At the PET-OMat-S (machine-learned potential) level, neutral iridium on the iron site in FeIrMn<sub>2</sub> (space group Fm-3m) (relative to the pure elements, supercell of 32 atoms) shows an E<sub>form</sub> of -0.45 eV. At the AM05 level, a neutral As vacancy (next to 1 Al and 3 Ga) in GaAlAs2 (space group P3m1) (under +2.4% of biaxial strain in the (0001) plane, 32-atom cell) (remark: doubtful) shows a net spin magnetic moment per cell of 0.335 Bohr magnetons and a maximum local spin moment of 0.046 Bohr magnetons. At the r2SCAN level, HfZr<sub>7</sub>C<sub>3</sub>N<sub>5</sub> (space group Cm) shows a DOS within ~0.4 eV of E<sub>F</sub> of 0.257 states/eV per atom and a formation energy referenced to the C2/m phases of HfZr<sub>7</sub>N<sub>8</sub> and HfZr<sub>7</sub>C<sub>8</sub> of -48.46 meV/atom. According to PBEsol, SnPbSi<sub>4</sub>Ge<sub>6</sub> (space group P1) has a heat of formation of 0.10 eV per atom. At the PBE level, a neutral oxygen vacancy defect (site 3 of 6) in Mg<sub>3</sub>GaAlO<sub>6</sub> (space group R3m) (relative to the pure elements, supercell of 44 atoms) shows an E<sub>form</sub> of 5.67 eV. At the LDA level, a neutral N vacancy in zinc-blende GaN (space group F-43m) (32-atom cell) (remark: doubtful) shows a net spin magnetic moment per cell of 0.328 Bohr magnetons and a maximum local spin moment of 0.018 Bohr magnetons. At the r2SCAN level, a neutral carbon vacancy defect in Si<sub>5</sub>C<sub>3</sub> (space group P-43m) (supercell of 32 atoms, under carbon-rich conditions) shows an E<sub>form</sub> of -0.23 eV. At the r2SCAN level, BaLaFe<sub>2</sub>O<sub>6</sub> (space group Fm-3m) (remark: doubtful) shows a V/N of 12.0 Å^3/atom.